| crystal | space group | method | net magnetic moment μ [μ_B/atom] |
|---|---|---|---|
| Y2NBr3 | C2/m | r²SCAN+D3 | 0.00 |
| Ca2Fe2Si2N | #12 | r²SCAN | 0.00 |
| BiAuSe2 | R-3m | r²SCAN+rVV10 | 0.00 |
| Tl2Pt3S4 | #10 | r²SCAN+rVV10 | 0.00 |